{"formula": "an As vacancy near the interface of Al2O3 on In-terminated InAs(001)", "case": "2.0 Å into the InAs from interface 1, the upper cation-terminated (001) face of InAs against Al2O3, at a site bonded to 4 In", "xc": "DFT-HSE06", "remark": "one site in one model; one charge is only metastable; a nearby site is lower; a lower state of another sort isn't counted; includes a wider rearrangement of the stack; the defect moves or rebonds away from this site; not converged with the cell's size; a charge may be bound only by the small cell; this method missed its lab check", "vertical transition level relative to the valence band maximum of InAs, q = 0 → +1 [eV]": 0.90, "E_rel (q: 0 → +1, after the vertical transition) [eV]": 0.21, "mass-weighted distortion ΔQ (+1/0) [amu^½ Å]": 4.0}